cubic Mg4Nb4FeRu3Ni4 (space group P-43m) was studied in PET-OMat-S (machine-learned potential), where its formation energy equals -0.1 eV/atom.